Simulation summary

rev-vdW-DF2 gives h-BN (started as P63/mmc) a ρ of 2.291 g/cm^3, a ⟨d_NN⟩ of 1.450 angstrom, a unit cell dimension a of 2.512 angstrom, a lattice parameter c of 6.585 angstrom and a closest interatomic contact involving boron of 1.450 angstrom. In the lab, it shows a density of 2.255 g/cm³ (hexagonal, 293 K) and a = 2.507 Å (hexagonal).

GGA-PBEsol gives trigonal MnZnO2 in P3m1, #156 (spins alternating (10-10) planes) a ρ of 5.211 g/cm^3 and a ⟨d_NN⟩ of 1.974 angstrom.

GGA-PBEsol predicts that Au3Ag3In2 in P-6m2 has a ρ of 13.30 g/cm^3, a ⟨d_NN⟩ of 2.913 angstrom, a unit cell dimension a of 5.904 angstrom, a lattice parameter c of 4.733 angstrom and an average In-site bond length (12 nearest neighbors) of 2.937 angstrom.

GGA-PBEsol gives tetragonal SnO2 in I-42d, #122 a ρ of 3.808 g/cm^3, a ⟨d_NN⟩ of 1.948 angstrom, a unit cell dimension a of 5.777 angstrom, a lattice parameter c of 7.875 angstrom and an average Sn-site bond length (4 nearest neighbors) of 1.948 angstrom. Experiment gives SnO2 (cassiterite, P42/mnm) a density of 6.99 g/cm³ (gem-quality mineral).

GGA-PBEsol gives tetragonal ordered Hf0.75Zr0.25S2 in P-42m, #111 a ρ of 6.173 g/cm^3, a ⟨d_NN⟩ of 2.511 angstrom, a unit cell dimension a of 6.166 angstrom, a lattice parameter c of 6.248 angstrom and an average S-site bond length (2 nearest neighbors) of 2.558 angstrom.

r²SCAN gives Sc5Al3N8 in P-6m2 (P-6m2 order with 25% unlike pairs) a ρ of 3.561 g/cm^3, a ⟨d_NN⟩ of 2.025 angstrom, a unit cell dimension a of 3.615 angstrom and a lattice parameter c of 17.21 angstrom.

GGA-PBEsol predicts that Sc3InGaN5 in I4mm has a ρ of 5.761 g/cm^3, a ⟨d_NN⟩ of 2.167 angstrom, a unit cell dimension a of 3.168 angstrom, a lattice parameter c of 22.37 angstrom and an average Ga-site bond length (6 nearest neighbors) of 2.200 angstrom.

PBE+D3(BJ) gives CdGa2SiO6 in P-3m1 a ρ of 5.418 g/cm^3, a ⟨d_NN⟩ of 1.895 angstrom, a unit cell dimension a of 3.020 angstrom, a lattice parameter c of 14.59 angstrom and an average Si-site bond length (6 nearest neighbors) of 1.927 angstrom.